First-principles data

TaGa3 (I4/mmm) by the RPA on a reaction (on r²SCAN's orbitals, with some energies from r²SCAN) (remark: from its rivals) -> energy given off on taking up N2 by the RPA 3.10 eV per molecule